DFT results

Formula  Symmetry  Functional  m_h* (harmonic average over directions) [mₑ]  ΔH_mix relative to InGa₂Al₃As₆ (Cm) and InGa₂Al₃P₆ (Cm) [meV atom⁻¹]
Al₃Ga₂InAsP₅  Cm, No. 8  r2SCAN  0.330  5.878